Simulation summary

The (100) face of orthorhombic Ga2PAs [Pca21] (thickness t = 10.2 Å) was studied in TASK, where its ionization potential (IP) equals 5.20 eV.

Within HISS, a nanosheet of orthorhombic CoTeMoO6 [P21212] (1L) (remark: not the ground state) is found to have an electron affinity of 4.51 eV.

Within MACE-MPA-0 (machine-learned potential), Au_Ag in trigonal Ca3Ag3As2Sb [P31m] (substituted fraction x = 1/18) is found to have a substitution energy E_sub of -0.14 eV.

Within DFT-PBEsol, the (010) face of orthorhombic Ti3MoCo2Si3 (titanium molybdenum cobalt silicide) [Amm2] (thickness t = 5.4 Å) is found to have an E_surf of 2.87 J/m².